Computed values

LaSb₃Te₆ (space group P2₁/m), vacant tellurium site, 2e site (0.13, 0.25, 0.48)
functional: DD-RSH-CAM
remark: further charges may be stable
(2+/0) thermodynamic transition level above the valence band edge: 0.38 eV
(2+/0) thermodynamic transition level below the conduction band edge: 0.37 eV